| Crystal | System | Theory | Remark | Hole barrier from the Fermi level to the oxide's VBM [eV] |
|---|---|---|---|---|
| amorphous HfO₂ sandwiched between TiN(111) electrodes, with extra oxygen at an areal density of 5.2 atoms/nm² | interface 2 | DFT-PBEsol | one small model of the interface; the same calculation in HSE06 failed its lab check on electron barriers | 3.35 |
| amorphous HfO₂ sandwiched between TaN(001) electrodes, with extra oxygen at an areal density of 4.8 atoms/nm² | interface 1 | LAK | one small model of the interface; the same calculation in HSE06 failed its lab check on electron barriers | 3.26 |
| stack of orthorhombic Hf0.5Zr0.5O2 between W(001) electrodes | interface 2 | DFT-PBEsol | one small model of the interface; the same calculation in HSE06 failed its lab check on electron barriers | 2.83 |
| MIM capacitor stack with an amorphous Al₂O₃ dielectric and W(110) electrodes | interface 2 | LAK | one small model of the interface; the same calculation in HSE06 failed its lab check on electron barriers | 3.31 |
| a stack of monoclinic HfO2(001) between Ti3AlC(001) electrodes | interface 2 | DFT-r2SCAN | one small model of the interface; the same calculation in HSE06 failed its lab check on electron barriers | 4.01 |
| MIM capacitor stack with an amorphous HfO₂ dielectric and Pt(111) electrodes | interface 2 | LAK | one small model of the interface; run without spin; the same calculation in HSE06 failed its lab check on electron barriers | 1.64 |
| a stack of monoclinic HfO2(010) between W(110) electrodes | interface 2 | DFT-r2SCAN | one small model of the interface; the same calculation in HSE06 failed its lab check on electron barriers | 3.14 |
| stack of monoclinic HfO2(010) between Mo(110) electrodes | interface 1 | DFT-PBEsol | one small model of the interface; the same calculation in HSE06 failed its lab check on electron barriers | 3.10 |
| MIM capacitor stack with an amorphous Al₂O₃ dielectric and Ru(0001) electrodes | interface 2 | DFT-r2SCAN | one small model of the interface; the same calculation in HSE06 failed its lab check on electron barriers | 2.75 |
| stack of orthorhombic Hf0.5Zr0.5O2 between TiN(111) electrodes with 5.6 more O per nm² | interface 2 | DFT-r2SCAN | one small model of the interface; the same calculation in HSE06 failed its lab check on electron barriers | 3.71 |
| MIM capacitor stack with an amorphous Al₂O₃ dielectric and Mo(110) electrodes | interface 2 | DFT-HSE06 | one small model of the interface; this method failed its lab check on electron barriers | 3.71 |
| amorphous ZrO₂ sandwiched between TiN(001) electrodes, with extra oxygen at an areal density of 5.2 atoms/nm² | interface 2 | DFT-HSE06 | one small model of the interface; this method failed its lab check on electron barriers | 3.11 |